Q: What does r²SCAN+D3(BJ) give for ordered WS1.5Te0.5 in #12?
A: The lattice parameter a is 26.42 angstrom, the b-axis length is 3.256 angstrom, the unit cell dimension c is 5.600 angstrom, the crystallographic density Dx is 8.274 g/cm^3, the mean nearest-neighbour distance is 2.452 angstrom and the cell angle beta (conventional cell) is 99.72 deg.

Q: What does GGA-PBEsol give for TaW2Mo in #71?
A: The polycrystalline transverse sound velocity is 2.773 km s⁻¹ and the Debye characteristic temperature from elastic data is 366.2 K.

Task: estimate the PET-OMat-S (machine-learned potential) result for MnNiCu2 in I-4m2.
Answer: min. optical phonon freq. at Γ (imag. as negative) 175.8 1/cm

Q: What does r²SCAN give for the point defect Bi_{Pt} (site 4 of 4) in a sheet of ordered PtS0.75Se1.25 (25% Bi)?
A: The lattice parameter a is 3.697 angstrom, the b-axis length is 12.95 angstrom, the thickness between the outermost atoms is 2.985 angstrom, the average distance from the dopant site to its 6 nearest neighbors is 2.812 angstrom and the per-atom area change ΔA/A0 is 4.373 %.